Simulation summary

Formula; Symmetry; System; Theory; Result
Cr3Si-type Nb3Al; -; under 1.5 GPa pressure; AM05; electronic density of states near the Fermi level (within about 0.2 eV) 1.504 states/eV per atom
Au2CdGeTe4; #121; -; SCAN; electronic density of states near the Fermi level (within about 0.2 eV) 0.111 states/eV per atom
B2 MnNi; #221; -; DFT-r2SCAN; "electronic density of states near the Fermi level (within about 0.2 eV) 0.526 states/eV per atom; ⟨vF⟩ 4.716 10⁵ m/s; spin polarisation near the Fermi level -42.04 %; maximum site-projected spin moment 3.844 Bohr magnetons"
Ba2IrRhSb2F2; #115; -; rev-vdW-DF2; electronic density of states near the Fermi level (within about 0.2 eV) 0.554 states/eV per atom
HgF; #216; -; MN12-L; "electronic density of states near the Fermi level (within about 0.2 eV) 0.381 states/eV per atom; ⟨vF⟩ 6.398 10⁵ m/s"
IrAgNi2Al4; R-3m; -; DFT-HSE06; electronic density of states near the Fermi level (within about 0.2 eV) 0.241 states/eV per atom
SrAg4Zn; P-6m2; +3% biaxial strain in the (0001) plane; rMS-RPBEl; "electronic density of states near the Fermi level (within about 0.2 eV) 0.418 states/eV per atom; elastic strain energy 10.34 meV/atom; average in-plane stress (tensile positive) 2.492 GPa"
Ca2LaPt2PdPb3; #38; -; vdW-DF-cx; electronic density of states near the Fermi level (within about 0.2 eV) 0.553 states/eV per atom
BaO4; #10; -; DFT (LDA); electronic density of states near the Fermi level (within about 0.2 eV) 0.722 states/eV per atom
Ag2Cu4Pt; #44; -; optPBE-vdW; electronic density of states near the Fermi level (within about 0.2 eV) 0.327 states/eV per atom
NiCuAl4; #12; -; WC; electronic density of states near the Fermi level (within about 0.2 eV) 0.410 states/eV per atom
Re3Fe; #194; -; DFT-r2SCAN; "electronic density of states near the Fermi level (within about 0.2 eV) 0.811 states/eV per atom; spin polarisation near the Fermi level -46.90 %"
CoPd2Ni2; #107; -; HSE12; "electronic density of states near the Fermi level (within about 0.2 eV) 0.324 states/eV per atom; spin polarisation near the Fermi level -39.70 %; maximum site-projected spin moment 2.337 Bohr magnetons"
Pb2CrWO6; #225; -; DFT (LDA); "electronic density of states near the Fermi level (within about 0.2 eV) 0.204 states/eV per atom; spin polarisation near the Fermi level -90.04 %; maximum site-projected spin moment 2.190 Bohr magnetons"
Sc3Fe2Cu; #123; -; MS-PBEl; electronic density of states near the Fermi level (within about 0.2 eV) 0.501 states/eV per atom
Hf5Mo4; #164; -; DFT-HSE06; electronic density of states near the Fermi level (within about 0.2 eV) 0.756 states/eV per atom
TiIn2AlO6; #146; -; AM05; "electronic density of states near the Fermi level (within about 0.2 eV) 0.495 states/eV per atom; spin polarisation near the Fermi level 90.93 %; maximum site-projected spin moment 0.672 Bohr magnetons"
LaCu2Ga; #166; -; DFT-r2SCAN; "electronic density of states near the Fermi level (within about 0.2 eV) 0.671 states/eV per atom; ⟨vF⟩ 4.336 10⁵ m/s; ΔE (vs. P63/mmc phase) -3.86 meV/atom"
Ti3PtAu2; #123; using the Sc3PtAu2 cell parameters; WC; electronic density of states near the Fermi level (within about 0.2 eV) 1.804 states/eV per atom
YNi3B2; #191; using the YRh3B2 cell parameters; DFT-r2SCAN; "electronic density of states near the Fermi level (within about 0.2 eV) 0.612 states/eV per atom; shear modulus (VRH average) 56.91 GPa; E_VRH 139.1 GPa; stiffness matrix element C11 143.2 GPa; stiffness matrix element C12 34.97 GPa; stiffness matrix element C13 60.44 GPa"
USiS; #129; +1.6% isotropic strain within the (001) plane; DFT (LDA); "electronic density of states near the Fermi level (within about 0.2 eV) 1.723 states/eV per atom; spin polarisation near the Fermi level 57.42 %; maximum site-projected spin moment 1.295 Bohr magnetons; elastic strain energy 10.16 meV/atom; average in-plane stress (tensile positive) 5.344 GPa"
CoPtGeSi3; #160; -; DFT-HSE06; "electronic density of states near the Fermi level (within about 0.2 eV) 0.154 states/eV per atom; shear modulus (VRH average) 46.48 GPa; E_VRH 127.7 GPa; stiffness matrix element C11 241.0 GPa; stiffness matrix element C12 112.0 GPa; stiffness matrix element C13 151.6 GPa"
AgCu2I4; #111; -; DFT-PBEsol; electronic density of states near the Fermi level (within about 0.2 eV) 0.725 states/eV per atom
Ba2Pd3O5; Cmmm; at 15 GPa; DFT-PBEsol; electronic density of states near the Fermi level (within about 0.2 eV) 0.541 states/eV per atom